Computed values

r2SCAN+rVV10 run on otherwise H-covered Si(001)-2×1, with its top layer of Ge, reaction B(C2H5)2* → BH(C2H5)* + C2H4(g) (β-hydride elimination; the group's β H atom goes to the B atom that bore the alkyl) at the two atoms of one dimer (Ge-B(C2H5)2 and Ge-H), 2.36 nm² cell (remark: not checked against measurements) finished: reaction energy ΔE with the products at infinite separation = 1.73 eV
DD-PBE0 on HSE06 geometries run on monoclinic HfO2, Ca at the Hf position paired with Ta at the Hf position, charge 0, spin 1/2, about C1 symmetry, nucleus: Hf with 7 O at 1.97 to 2.38 Å, 2.11 Å from the atom with the most spin (remark: this charge is never the stable one; the isotropic part lacks core polarization) finished: A_iso(¹⁷⁷Hf) = -23.2 MHz, ¹⁷⁷Hf dipolar HFC A_dip (A∥ = A_iso + 2A_dip) = 1.64 MHz